monoclinic Cr$_2$Cs$_6$O$_7$ [P2$_1$/c]; DFT (r2SCAN); Weiss constant θ: -180 K